First-principles data

otherwise H-covered Si(001)-2×1, reaction SiH2Cl2(g) → SiH2Cl* + Cl* (dissociative adsorption; SiH2Cl goes to the Si atom and Cl to the Ge atom) at neighbouring atoms of two dimers in one row (bare Si and bare Ge), 2.36 nm² cell by transition-state theory on HSE06-D3(BJ)//r²SCAN+rVV10 (remark: r2SCAN+rVV10 missed its lab check on barriers) => lg(k/s⁻¹), adsorbed state → TS, at 800 °C 11.1, lg(k/s⁻¹), adsorbed state → TS, at 1000 °C 11.2
beta-Ga2O3 (C2/m), vacancy of Ga, on the Ga site with 4 O neighbours at a mean 1.84 Å, net spin 2 μB at charge -1 and 1 μB at charge -2, in a metastable form at charge -1 by DD-r²SCAN (remark: one charge is never the lowest (negative U); the host also self-traps holes; such barriers missed their lab check, and real ones can be far lower) => Marcus hole-capture barrier, q = -2 0.15 eV
HfF₄(100) with one added HfF₄ unit, reaction Hf* + F* + SiBr4(g) → HfBr* + SiFBr3(g) at the added Hf atom (originally bonded to 6 F), A = 1.52 nm² per surface cell by rev-vdW-DF2//r²SCAN+rVV10 (remark: not checked against measurements) => reaction energy for uptake of the ligand -0.18 eV
amorphous InGaZnO₄ film surface with an areal OH density of 6.9/nm², bis(ethylcyclopentadienyl)ruthenium adsorbed on a full inhibitor layer of (dimethylamino)trimethylsilane (bound by SiMe3(NMe2) + H* → SiC3H9* + C2H7N; 3.4 per nm²), slab cell with a surface area of 1.16 nm² by r²SCAN+rVV10 (remark: crowded by its periodic images; one patch of a glass that a learned potential made; the slab has a lower form) => shortest distance from the molecule's Ru to an inhibitor's H 3.16 Å, height of the precursor's Ru relative to the undisturbed layer's topmost non-H atom 3.4 Å, total Bader charge of the adsorbed molecule 0.01 e
Mo(110) with 3.6 F per nm² on its terrace, etch step *MoO2F + *F → MoO2F2(g) (the Mo is an adatom, and takes F from the terrace), 1.12 nm² cell by r²SCAN+rVV10 => zero-point energy (ZPE) contribution to the barrier height, relative to the path's starting point 0.00 eV
wurtzite AlN with C on 4.17% of the anion sites and O on 4.17% of the anion sites, stress-free, Al48C2N44O2 cell by r²SCAN+rVV10 (remark: the same calculation in HSE06 missed its lab check) => calculated Eg (counting any defect levels) 4.09 eV
reaction HBr* + O* → OH* + Br* on Si-terminated hexagonal MoSi2(10-11) by harmonic transition-state theory on rev-vdW-DF2 (remark: this method missed its lab check on barriers) => log10(kf/s⁻¹) at 200 °C, per site at unit coverages 10.9, log10(kf/s⁻¹) at 300 °C, per site at unit coverages 11.1, log10(kf/s⁻¹) at 400 °C, per site at unit coverages 11.2
hafnia (Pca2₁), H interstitial defect, M_tot = 1 μ_B at q = 0, M_tot = 0 μ_B at q = -1, metastable state at q = 0 by HISS (remark: one charge is never the lowest (negative U); this method missed its lab check) => (-/0) charge transition level above the VBM 3.15 eV, (-/0) charge transition level below the CBM 3.82 eV
clean (0001) facet of Ru, reaction Ru(tmm)(CO)3 → Ru(tmm)(CO)2* + CO* (Ru(tmm)(CO)3 = tricarbonyl(trimethylenemethane)ruthenium) at a full inhibitor layer of CF3COOH (bound by CF3COOH → C2O2F3* + ½ H2; 6.3 per nm²), surface cell area 1.57 nm², p = 10 Pa by transition-state theory on optB88-vdW//r²SCAN+rVV10 (remark: not checked against measurements; a structure isn't fully relaxed; a surface atom is drawn up, over an unknown barrier; from a constrained structure, not a true saddle; its electronic state is in doubt; other bonds change too; the inhibitors move aside, over an unknown barrier; the top may be a constrained point on the way into the layer; with estimated vibrations) => log10 of the forward rate constant from the adsorbed state (s⁻¹) at 250 °C -42.5
perovskite SrTiO₃ supercell of 8 formula units with 1 Ti replaced by Ca and 1 O removed, lowest-energy config. found, stress = 0, SG P1, pseudocubic a ≤ b ≤ c by GGA-PBEsol (remark: not checked against measurements) => a-axis lattice constant 3.910 Å, b 3.938 Å, lattice parameter c 3.951 Å, V/Z 60.83 Å3, mean bridging-anion bond angle between neighbouring octahedra 166.6 deg, maximum angular distortion of the unit cell from 90° 0.4 deg
amorphous multicomponent oxide with In, Ga and Zn cations in a mole ratio of 4:2:3, In atom (bonded to 6 O; 3.14 Å from the defect) at interstitial H (charge -1; as a hydroxyl; nearest metals In at 2.4 Å, In at 2.5 Å, Ga at 2.9 Å, Ga at 2.9 Å and In at 3.1 Å) by HSE06 on r²SCAN geometries (remark: such values missed their lab check, which had only other elements; a learned potential made the glass; it may ionize in a larger cell; metals trap two of the electrons, and in HSE06 such forms are almost never as stable as charge +1; includes a lasting rearrangement of the glass) => quadrupole coupling constant C_Q of ¹¹⁵In -52 MHz
MeOH adsorbed on fluorinated bixbyite Y2O3(111), with 3.1 bridging F per nm², molecularly adsorbed at 0.52 per nm² by r²SCAN+rVV10 => q_ads (Bader, net) -0.01 e, adsorption-induced change in vacuum level, ΔE_vac -0.14 eV
anatase (titanium dioxide), Sn on the Ti site, lowest-energy configuration for each charge state by HSE (remark: not checked against measurements) => (0/+) charge transition level above the VBM 0.60 eV, d(ET − EV)/dp, +1/0 level -8 meV/GPa, linear pressure coefficient of E_CBM − ε(+1/0) 7 meV/GPa
gaseous SrH2, name: strontium dihydride by CCSD(T)//ωB97X-D3(BJ) (remark: not checked against measurements) => vertical ionisation energy (VIE) 7.70 eV, adiabatic ionization potential with rearrangement of the cation 5.25 eV, vertical electron affinity 0.60 eV, AEA 0.71 eV, anion vertical electron detachment energy (VEDE) 0.78 eV
one O atom on free-standing monolayer 1H-MoS2 with O in place of one S of the upper face, where it lands from below by HSE06-D3(BJ) on r²SCAN+rVV10 geometries => calculated band gap at Γ for a periodic sheet of 81 atoms 2.13 eV
H interstitial in amorphous In-Ga-Zn-O (In:Ga:Zn = 3:2:1) by HSE (remark: a learned potential made the glass; not checked against measurements; the RPA puts such levels lower in energy) => standard deviation σ over samples of the transition energy level ε(+1/-1), based on the energetically preferred site of each charge state, with q = -1 limited to hydride geometries 0.14 eV
sinoite (disilicon dinitride oxide), Al on the Si site, lowest-energy configuration for each charge state by DD-r²SCAN (remark: the supercell may bias an open shell's anisotropy; not checked against measurements) => slope of the defect formation energy versus biaxial strain in the (001) plane (tensile positive) for charge state 0 -93 meV/%, strain derivative of the defect formation energy under uniaxial tension along [100], charge state 0 -46 meV/%
Ir2Al9 (P21/c) by rev-vdW-DF2 => nearest-neighbour Al-Al distance 2.741 Å, d_min(Al-Ir) 2.467 Å
α-cristobalite SiO₂(101) surface with 4.9 single silanol groups per nm², band of the Hf-O stretch of OH bonded to Hf (one mode per cell) at the reacting site after the step O-HfCl3* + H2O → O-HfCl2(OH)* + HCl (earlier: HfCl4 binds at O-H and loses Cl as HCl), A_cell = 1.6 nm² by GGA-PBEsol (remark: the product may have lower forms) => bond length averaged over the stretching bonds 2.006 Å
P21/c ZrO₂ co-doped with 12.5% Al on the cation sublattice and 6.25% F on the anion sublattice, fully relaxed, single Zr₂₈Al₄O₆₀F₄ SQS by GGA-PBEsol (remark: not checked against measurements; the polar phase is strongly distorted; a more distorted form of the stress-free polar phase is lower) => energy relative to the polar o-phase (Pca2_1) -57.3 meV per formula unit
gaseous Zr(OMe), name: methoxozirconium by PBE0-D3(BJ)//ωB97X-D3(BJ) (remark: not checked against measurements) => vertical ionisation energy (VIE) 5.81 eV, first adiabatic ionization energy 5.77 eV, vertical electron affinity 0.44 eV, AEA 0.53 eV, anion vertical electron detachment energy (VEDE) 0.63 eV
trivalent silicon center (three Si-Si back bonds) plus added fluorine near the (001) Si/SiO₂ boundary, in the silicon, 0.8 Å away from interface 2 by HSE (remark: one site in one model; the site was built around H, so may be tight; a lower structure may be missing; not checked against measurements) => E_bind of F (isolated-atom reference, positive = stable against loss of the atom), same charge 0 with and without the atom 5.54 eV, F detachment energy to a free atom (electron chemical potential at the Si valence band top, positive if bound) 5.54 eV, binding energy relative to an isolated F atom with the Fermi level at Si midgap (positive = bound) 5.54 eV, BE relative to gas-phase atomic F (EC − EF = 0 in Si, positive = favorable binding) 5.24 eV
cyclo-CH(CH₃)CH₂CH₂CH₂CH₂ adsorption structure on Pt(111) by detailed balance with unit sticking on optB88-vdW//rev-vdW-DF2 (remark: the same calculation in rev-vdW-DF2 missed its lab check on binding energies) => desorption rate constant at 200 °C, log10(k/s⁻¹) 7.2, desorption rate constant at 300 °C, log10(k/s⁻¹) 8.8, desorption rate constant at 400 °C, log10(k/s⁻¹) 10.0
amorphous In-Ga oxide (In:Ga = 3:1), Ga atom (bonded to 4 O; 3.39 Å from the defect) at an O vacancy holding one H (charge +1; as H on metal; the missing O was bonded to 3 In and 1 Ga; nearest metals Ga at 1.7 Å, In at 2.2 Å, In at 2.5 Å, Ga at 3.3 Å and In at 3.4 Å) by r²SCAN (remark: such values missed their lab check; a learned potential made the glass) => gallium-71 quadrupolar coupling C_Q 20.8 MHz, asymmetry ηQ of the quadrupole coupling tensor 0.37
Co(CH₃)Cl on Al/Co-terminated CoAl(110) by rev-vdW-DF2 => maximum C-H bond length within the adsorbate 1.19 Å, length of the Co–Cl bond in the adsorbed state 2.15 Å
Ti(N(CH3)2)2Cl2 adsorbed on Si-terminated C54-TiSi2(111) by r²SCAN+rVV10//rev-vdW-DF2 (remark: the same calculation in rev-vdW-DF2 missed its lab check on binding energies) => harmonic Gibbs free energy of adsorption at 10 Pa and 200 °C -0.10 eV, harmonic Gibbs free energy of adsorption at 10 Pa and 300 °C 0.25 eV, harmonic Gibbs free energy of adsorption at 10 Pa and 400 °C 0.59 eV
gas-phase dissociation GeMe3(O2CH)⁻ (in loosely held pieces) → GeMe2(O2CH)⁻ (rearranged) + CH3 by ωB97M-V//ωB97X-D3(BJ) (remark: not checked against measurements; the ion is at best metastable) => energy change on dissociation at 0 K 0.78 eV
the aqueous cleavage of the Si-N bond of SiH(NH2)2-NHSiH3 (a cluster model of hydrogen-rich nitride or polysilazane) by water, 3 further explicit waters, in pure water, associative path by r²SCAN-D4/SMD//B3LYP-D4 (remark: this method missed its lab check; in ωB97M-V/SMD it lies below a neighboring minimum, so is no barrier from that side) => free energy of the third activated complex (H transfer) relative to the sum of the individual reactant free energies at 25 °C 3.3 kJ/mol
a Ga dangling bond (backed by three N) near the interface of Al2O3 on Al0.25Ga0.75N(0001), 0.9 Å into the Al0.25Ga0.75N from interface 1, the Ga face, (0001), of Al0.25Ga0.75N against Al2O3, total charge 0, reaction: Ga• + HCl → Ga-Cl + H by RPBE + transition-state theory with a kT/h prefactor (remark: one path at one site in one model; the released atom ends up bonded, not free; not checked against measurements) => log10 of the reverse-reaction rate per second with zero-point vibrational energy correction, 125 °C 6.9, log10 of the reverse-reaction rate per second with zero-point vibrational energy correction, 400 °C 9.6
CH₂OH* dissociation to CH₂* + OH* on Al₃Ta(110)-Al by rev-vdW-DF2 => transition-state C–O bond length for the bond being broken 2.34 Å, magnitude of the imaginary frequency at the transition state in the rigid-slab approximation 192 cm⁻¹, q_Bader(ads) at the TS -1.37 e, change in forward activation energy on including zero-point energy -0.13 eV
an α-In2Se3-type monolayer of Ga2S3, uniform polarization reversal at fixed lattice, starting with the fourfold metal below and sixfold above, s is the path length over all atoms by r²SCAN+rVV10 (remark: not checked against measurements) => height of the middle anion above the metals' mean at s = 0.3 Å 0.32 Å, height of the middle anion above the metals' mean at s = 0.6 Å 0.29 Å, height of the middle anion above the metals' mean at s = 0.89 Å 0.25 Å, height of the middle anion above the metals' mean at s = 1.18 Å 0.19 Å, height of the middle anion above the metals' mean at s = 1.46 Å 0.13 Å, height of the middle anion above the metals' mean at s = 1.73 Å 0.07 Å
wurtzite AlN with Mg on 8.33% of the cation sites and Ti on 8.33% of the cation sites, (0001) film at +3% biaxial strain, one quasi-random Al40Mg4Ti4N48 cell, single domain by DFT-LDA (remark: not checked against measurements) => e33 3.00 C m⁻², e31 -0.55 C m⁻², e15 -0.12 C m⁻², clamped-film piezoelectric coefficient e31,f -2.40 C m⁻²